Computed values

compound & symmetry & case & functional & remark & result & measured \\
\hline
AlAs & - & (10$\bar{1}$0) thin film, about 14 Å thick & PBEsol & - & a 4.009 Å; lattice constant b 6.598 Å; ⟨d$_{NN}$⟩ 2.433 Å; z$_{max}$ − z$_{min}$ of the atomic positions 12.08 Å & - \\
MgAg6Cl8 & I4/mmm & Se substituting for Cl (6-fold site), 1 in 16 & PBEsol & - & a 7.655 Å; unit cell dimension c 10.89 Å; average nearest-neighbor distance at the 6-coordinate dopant site 2.655 Å; volume change per atom 0.000 % & - \\
rhombohedral Ti$_2$CN & R$\bar{3}$m, No. 166 & O on the N site, 1 in 7 & PBEsol & - & a 3.004 Å; unit cell dimension c 14.78 Å; average nearest-neighbor distance at the 6-coordinate dopant site 2.184 Å; volume change per atom 0.259 % & - \\
γ-Fe & - & - & PBE & not the ground state & a 3.495 Å; crystal density 8.688 g/cm³; ⟨d$_{NN}$⟩ 2.471 Å; shortest interatomic distance 2.471 Å & a = 3.63 Å (γ, fcc), density 7.65 g/cm³ (γ, fcc, high-temperature phase) \\
monoclinic TiSnSe$_4$ & P2$_1$/m, No. 11 & - & PBE+D3(BJ) & - & a 8.626 Å; lattice constant b 3.685 Å; unit cell dimension c 8.851 Å; crystal density 5.713 g/cm³; ⟨d$_{NN}$⟩ 2.589 Å; lattice parameter β (conventional cell) 94.61 degrees & - \\
Co3Ag3Sb2 & P4mm & Sn substituting for Sb (13-fold site), 12.5% Sn & PBEsol & - & a 3.956 Å; unit cell dimension c 7.948 Å; average nearest-neighbor distance at the 13-coordinate dopant site 2.888 Å; volume change per atom -0.402 % & - \\
Ca2N & R-3m & C substituting for N, 14.3% C & PBEsol & - & a 3.595 Å; unit cell dimension c 19.19 Å; average nearest-neighbor distance at the 6-coordinate dopant site 2.455 Å; volume change per atom 2.895 % & - \\
rhombohedral TiSi$_4$C$_5$ & R3m, No. 160 & - & PBEsol & - & a 3.113 Å; unit cell dimension c 38.74 Å & - \\
HfZrSi2 & Pmc21 & - & PBE & - & a 3.798 Å; lattice constant b 5.285 Å; unit cell dimension c 6.958 Å; crystal density 7.750 g/cm³; ⟨d$_{NN}$⟩ 2.601 Å; shortest interatomic distance 2.476 Å & - \\
monoclinic ordered GaAs$_{0.8}$Sb$_{0.2}$ & Cm, No. 8 & Te on the As site (site 3 of 4), 1 in 12 & PBEsol & - & a 13.62 Å; lattice constant b 4.100 Å; unit cell dimension c 10.08 Å; average nearest-neighbor distance at the 4-coordinate dopant site 2.705 Å; volume change per atom 3.027 % & - \\
tetragonal Ba$_2$SrTi$_3$O$_9$ & P4mm, No. 99 & - & PBE & - & a 3.971 Å; unit cell dimension c 12.43 Å & - \\
hcp Cd & - & Ag at a substitutional site, under +2% of biaxial strain in the (0001) plane, 4.17% Ag & PBE & - & a 3.096 Å; unit cell dimension c 5.479 Å; average nearest-neighbor distance at the 12-coordinate dopant site 3.135 Å; volume change per atom -1.467 % & - \\